Simulation summary

formula	case	functional	remark	segregation energy from its most stable site in bulk Mo (negative if bound) (most stable site) [eV]
B-decorated Σ7(321)/[-111] STGB in bcc-Mo	with 1.08 solute atoms per square nanometre	RPBE	the same calculation in r2SCAN missed its lab check	-2.60